DFT results

| crystal | symmetry | theory | remark | ΔE_f [eV atom⁻¹] |
|---|---|---|---|---|
| Hf3SnO8 | No. 215 | r2SCAN | doubtful: two programs disagree under PBEsol | -3.35 |
| ScIn3GaN5 | No. 160 | AM05 | doubtful: it includes the strain energy of another functional's geometry | -0.49 |
| Mo3VSe7Te | No. 8 | PET-OMat-S (machine-learned potential) | doubtful: it includes the strain energy of another functional's geometry | -0.62 |
| Cu4Ge2SeS5 | No. 1 | TM | doubtful: it includes the strain energy of another functional's geometry | -0.27 |
| CoCuAl2 | No. 225 | PBEsol | - | -0.38 |
| CoCu2Al3 | No. 156 | vdW-DF-cx | doubtful: it includes the strain energy of another functional's geometry | -0.10 |
| Zr5S4 | No. 87 | r2SCAN | - | -1.46 |
| Cu3NiTe3Se | R3m | revTPSS | doubtful: it includes the strain energy of another functional's geometry | 0.02 |
| Pb6Sn2Te3SSe4 | No. 8 | LDA | doubtful: it includes the strain energy of another functional's geometry | -0.48 |
| Pd4AuSnAs2 | No. 71 | PBEsol | - | -0.31 |
| Nb3Ag | No. 225 | RPA@r2SCAN | - | 0.28 |
| Ni2Cu3In5 | No. 8 | MACE-MPA-0 (machine-learned potential) | - | -0.06 |